With HSE03, we obtain for a 2D sheet of PbFBr (at the lattice parameters of PbFI) a calculated minimum direct energy gap of 4.201 eV and a hole effective mass (harmonic mean over directions) of 0.943 m_0.

Calculations on Cs$_{2}$RbTl$_{3}$I$_{6}$ (C2/m, #12) (-3.6% (001) biaxial strain) with hybrid DFT (HSE06) yield a calculated minimum direct energy gap of 3.963 eV, a strain energy E$_{s}$ of 4.970 meV atom⁻¹ and an average of the two in-plane principal stresses (tension taken as positive) of -0.493 GPa.

With DFT (r2SCAN), we obtain for NaScO$_{2}$ (R$\bar{3}$m, #166) a calculated minimum direct energy gap of 2.406 eV.

With B3LYP, we obtain for Cd4HgZnS6 (P3m1) a calculated minimum direct energy gap of 2.036 eV.